First-principles data

elementary step CH3CH2I* → C2H5* + I* on EtCp-covered Ru(0001) (1.9 EtCp nm⁻²), supercell area of 1.59 nm² | harmonic transition-state theory on optB88-vdW//rev-vdW-DF2 (remark: the same calculation in rev-vdW-DF2 missed its lab check on clean surfaces' barriers; any barrier to entering the layer is left out; further bonds break past the saddle) | decadic logarithm of the reactive sticking coefficient at 300 °C in the absence of blocking by the layer: 0.0